compound & space group & system & method & remark & distance from Fe to each of its 2nd to 3rd closest N neighbors [angstrom] & bond-stretching force constant between iron and each of its 2nd to 3rd closest nitrogen atoms [eV/Å²] & separation between iron and its 4th closest neighboring nitrogen atom [angstrom] & Fe–N stretching force constant for the 4th nearest N atom [eV/Å²] \\
\hline
boron nitride & F$\bar{4}$3m & interstitial Fe (Fe$_\text{i}$), charge -1, 1 unpaired electron & DFT-HSE06 & from a small supercell, whose images affect the defect strongly & 1.85 & 19.5 & 1.92 & 15.4 \\